When Ta2Re4B3 (Ima2) is calculated with r2SCAN+rVV10, the crystal density is 17.42 g/cm^3, the energy relative to competing phases is 137 meV/atom, the cohesive energy is 7.91 eV per atom and the DOS at the Fermi level is 0.47 per eV per atom. We ran DFT (r2SCAN) on the lanthanum rhodium boride LaRh₃B₂ (No. 191) and found that its crystal density is 9.52 g/cm^3, its energy relative to competing phases is 20 meV/atom, its cohesive energy is 6.16 eV per atom and its DOS at the Fermi level is 0.49 per eV per atom. When CaAs₂O₆ (No. 162) is calculated with DFT (r2SCAN), the crystal density is 4.59 g/cm^3, the energy relative to competing phases is -73 meV/atom and the cohesive energy is 4.70 eV per atom. When W₂Ta₂Ba₃Rb₂O₁₅ (No. 164) is calculated with DFT (r2SCAN), the crystal density is 7.30 g/cm^3, the energy relative to competing phases is 12 meV/atom and the cohesive energy is 6.33 eV per atom. We ran r2SCAN+rVV10 on the bismuth copper iodide Bi₂CuI₇ (No. 1) and found that its crystal density is 5.79 g/cm^3, its energy relative to competing phases is 50 meV/atom and its cohesive energy is 2.34 eV per atom. When the titanium manganese boride Ti₃MnB₈ (No. 191) is calculated with DFT (r2SCAN), the crystal density is 4.73 g/cm^3, the energy relative to competing phases is 0 meV/atom, the cohesive energy is 6.49 eV per atom and the DOS at the Fermi level is 0.10 per eV per atom. We ran DFT (r2SCAN) on BeAlAsTe (R3m) and found that its crystal density is 4.33 g/cm^3, its energy relative to competing phases is 18 meV/atom and its cohesive energy is 3.66 eV per atom. When InCdSbTe (No. 160) (no spin) is calculated with DFT (r2SCAN), the crystal density is 5.52 g/cm^3 and the DOS at the Fermi level is 0.114 per eV per atom. When the cobalt ruthenium boride CoRuB₂ (No. 31) is calculated with DFT (r2SCAN), the crystal density is 8.70 g/cm^3, the energy relative to competing phases is 123 meV/atom, the cohesive energy is 6.05 eV per atom and the DOS at the Fermi level is 0.56 per eV per atom. We ran DFT (r2SCAN) on AlTi3Si3O12N (R3) and found that its crystal density is 3.70 g/cm^3, its energy relative to competing phases is 73 meV/atom and its cohesive energy is 6.50 eV per atom. We ran DFT (r2SCAN) on the scandium indium sulfide ScIn₃S₆ (No. 146) and found that its crystal density is 4.38 g/cm^3, its energy relative to competing phases is 38 meV/atom and its cohesive energy is 3.98 eV per atom. When the barium nickel phosphide Ba₄NiP₂ (No. 122) is calculated with DFT (r2SCAN), the crystal density is 4.83 g/cm^3, the energy relative to competing phases is 110 meV/atom and the cohesive energy is 3.58 eV per atom.